Calculated properties

formula	space group	method	remark	ΔEf [eV per atom]
SnGe4O5	C2/m	SevenNet-l3i5 (machine-learned potential)	doubtful: it relaxed to a cell whose proportions differ from the given one's by over 8%	-1.02
HfTi2S6	P-31m	r²SCAN+D3(BJ)	-	-1.67
ordered TiAl1.5In0.5N3	P1	PBEsol	-	-1.11
bromosilane (SiH3Br)	Cmc21	LDA	-	-0.33
SrPd2GaAl	I-4m2	r²SCAN+rVV10	doubtful: it includes the strain energy of another functional's geometry	-0.70
YAl2CNO	R-3m	PBEsol	-	-1.61
CaOF	C2/m	RPA@r²SCAN	-	-3.19
Cs3RhCl6	R-3	PBEsol	-	-1.53
ReWCr10	P-1	r2SCAN	-	0.24
CaYCo2Si	Imm2	HSE06	-	-0.08
Cs5AgO2Te	P4/mmm	r2SCAN	-	-1.14
ordered In0.5Al0.5BN2	I-42m	LDA	-	-0.74